{"compound": "Ru4CoNi3Al8", "space_group": "I4/mmm", "method": "AM05", "computed band gap [eV]": 0.00}
{"compound": "TiCuB", "space_group": "Cmcm", "system": "(001) surface, 7.5 Å film", "method": "HSE", "computed band gap [eV]": 0.00}